Computed values

| Compound | Symmetry | Case | experiment | Functional | Result |
|---|---|---|---|---|---|
| In₂SbAs | Cm | R3m configuration | - | DFT-PBEsol | V/N 31 Å³ per atom |
| Ag2ClF | P4/mmm | - | - | DFT-r2SCAN | calculated minimum direct band gap 2.654 eV |
| scandium aluminate | Cm | -1% biaxial strain parallel to (100) | - | SevenNet-l3i5+D3(BJ) (machine-learned potential) | energy difference ΔE with respect to the unstrained lattice 1.070 meV per atom; average in-plane stress (tensile positive) -1.631 GPa |
| wurtzite aluminum phosphide | P6₃mc | - | AlP (sphalerite, F-43m): electronic permittivity 7.5 (derived from refractive index measurements) | PBE+D2 | mean clamped-ion dielectric constant 8.193 |